Calculated properties

| Crystal | Case | Theory | Remark | Result |
|---|---|---|---|---|
| amorphous In-Ga-Zn-O (In:Ga:Zn = 1:2:1) | O atom (bonded to 1 In and 2 Ga; 2.78 Å from the defect) at an O vacancy (charge +2; the missing O was bonded to 2 Ga and 1 Zn; nearest metals Zn at 2.1 Å, Ga at 2.3 Å, Ga at 2.9 Å, Ga at 3.0 Å and Zn at 3.7 Å) | LAK on r2SCAN geometries | such values missed their lab check; a learned potential made the glass | C_Q(¹⁷O) 3.79 MHz |
| reaction Rh(acac)(cod)* → Rh(CH3C(O)CHC(CH2)O)(cod)* + H* on Rh(211) precovered with 5.6 Al per nm² | 1.78 nm² cell, acac: acetylacetonate, cod: 1,5-cyclooctadiene | r2SCAN+rVV10//rev-vdW-DF2 | the same calculation in rev-vdW-DF2 missed its lab check on clean surfaces' barriers; it may split as it lands; the slab's lower magnetic state isn't used | activation energy (E_a) relative to the adsorbed reactant state 0.57 eV |
| aqueous-phase HF attack cleaving the Hf–N linkage of the HfF3-NHHf(OH)3 cluster representing an oxidized hafnium nitride surface | with 3 extra explicit water molecules and 1 M etchant, route where the new group first attaches to the metal | ωB97M-V/SMD//B3LYP-D4 | this method missed its lab check; the change with temperature is unreliable; the metal has fewer neighbors than in many solids, so may react far more easily than its film; the metal may hold too few waters; ωB97M-V's barriers on metals are below measured ones; forms with a further bridge, which can be much lower, were left out | activation free energy at 80 °C (largest rise from the reactants or any earlier minimum) 70.2 kJ mol⁻¹; log₁₀(k_TST/s⁻¹) per bond (80 °C, [etchant] = 1 M) 2.5 |
| MoO2I2/H2O thermal ALD process for Mo on Mo(111) | doses: 10 Pa for 2 s then 100 Pa for 10 s, with 5 s purges | a mean-field microkinetic model on optB88-vdW//rev-vdW-DF2 (worse than guessing on published processes) | this model missed its lab check; a real surface may go on oxidising; saturation is unsure, as dense layers rebuild the surface; no growth of Mo, with solid MoO2 favoured; that may be false, as this functional puts deposition too far uphill; the precursor alone deposits more if its residues can form a compound | net Mo gain per ALD cycle at a substrate temperature of 300 °C 0.00 atoms/nm²; net Mo gain per ALD cycle at a substrate temperature of 400 °C 0.00 atoms/nm² |
| InHF2 + H2 → InH2F + HF TS (protolysis, gas phase) | on the singlet potential energy surface | ωB97X-D3(BJ) | - | distance between the H and F atoms of the bond being made 1.21 Å; MBO of the forming H–F bond 0.37 |
| amorphous In-Ga-Zn-O (In:Ga:Zn = 1:3:2) | O atom (bonded to 1 In, 1 Ga and 1 Zn; 2.94 Å from the defect) at an O vacancy (charge 0; the missing O was bonded to 2 In and 1 Ga; nearest metals In at 1.3 Å, In at 1.8 Å, Ga at 2.9 Å, Zn at 3.3 Å and Zn at 3.5 Å) | r²SCAN | such values missed their lab check; a learned potential made the glass | C_Q(¹⁷O) 4.64 MHz; electric-field-gradient (EFG) asymmetry η 0.62 |
| argutite (GeO2) | point defect Tc_Ge, charge +2, spin 1/2, about D2h symmetry, nucleus: O with 3 Ge at 1.88 to 1.93 Å, 3.33 Å from the atom with the most spin, mean of 4 alike | HSE | - | principal component of A(¹⁷O) with the smallest absolute value 0.07 MHz; ¹⁷O A-tensor eigenvalue of intermediate magnitude -0.45 MHz; ¹⁷O principal hyperfine coupling constant (largest in magnitude) -1.01 MHz; core spin-polarisation contribution to A_iso(¹⁷O) -0.06 MHz |
| reaction of HF and H3O⁺ in water with Si(SiH3)F2-H that breaks its Si-H bond (a cluster representing silicon) | associative mechanism, 3 additional explicit waters, preformed etchant complex at 1 mol/L | PBE0-D3(BJ)/SMD//B3LYP-D4 | this method missed its lab check | Gibbs energy change ΔG for forming the prereaction complex from the separated reactants at 25 °C 35.0 kJ mol⁻¹; G(adduct intermediate) − G(separated reactants) at 25 °C 43.2 kJ mol⁻¹; ΔG(TS2, Si–H cleavage + H transfer) vs. separated reactants at 25 °C 65.0 kJ mol⁻¹; Gibbs free energy of the product complex relative to the separated reactants at 25 °C -63.6 kJ mol⁻¹ |
| AlN | (S_N–Sc_Al) defect complex, charge 0, spin 1/2, about Cs symmetry, nucleus: Al with 4 N at 1.85 to 1.95 Å, 2.81 Å from the atom with the most spin | HSE | - | ²⁷Al nuclear quadrupole coupling constant (NQCC) 3.44 MHz; EFG asymmetry (V_xx − V_yy)/V_zz 0.30; spin density integrated over the atom's Voronoi cell 0.016 electrons; integrated s spin density inside the atomic PAW sphere 0.001 electrons; d-orbital spin population in the atom's PAW sphere 0.005 electrons |
| monoclinic HfO2 | (Al_Hf–W_Hf) defect complex, charge -1, spin 1, about C1 symmetry, nucleus: O with 2 Hf at 2.04 to 2.11 Å and 1 W at 2.08 Å, 2.08 Å from the atom with the most spin | PBEsol on HSE06 geometries | - | a_iso(¹⁷O) 2.72 MHz; anisotropic part b of the ¹⁷O hyperfine interaction (A∥ = a_iso + 2b) -2.86 MHz; ¹⁷O quadrupole coupling constant -2.63 MHz; spin density integrated over the atom's Voronoi cell 0.089 electrons |
| N2H4 adsorbed on the clean GaAs(110) surface | molecular adsorption, coverage 0.74 nm⁻² | r2SCAN+rVV10 | - | net Bader charge of the adsorbate 0.08 e; adsorbate-induced shift of the vacuum level -0.44 eV |
| Si-doped antipolar orthorhombic Pbca Hf0.75Zr0.25O2 with 3.12% of the cation sites occupied by Si | relaxed lattice parameters and positions (zero stress), one Hf23Zr8SiO64 SQS, no configurational averaging | GGA-PBEsol | not checked against measurements | min(a_pc, b_pc, c_pc) 4.989 Å; b_pc (a_pc ≤ b_pc ≤ c_pc) 5.051 Å; pseudocubic long-axis length 5.209 Å |